Calculated properties

* alpha-quartz germanium dioxide (P3_121, No. 152), Mg_Ge center: r²SCAN (remark: this charge state isn't settled) local magnetic moment on the Mg atom in charge state +3, within its PAW sphere 0.00 μ_B
* ceria (CeO2), Mg_Ce center: r²SCAN (remark: the spin is unsure; this charge state isn't settled) local magnetic moment on the Mg atom in charge state +3, within its PAW sphere 0.00 μ_B, local magnetic moment on the Mg atom in charge state +1, within its PAW sphere 0.00 μ_B
* HfZrO4 (Cmmm), Mg on Zr's site: r²SCAN (remark: this charge state isn't settled) local magnetic moment on the Mg atom in charge state +1, within its PAW sphere 0.00 μ_B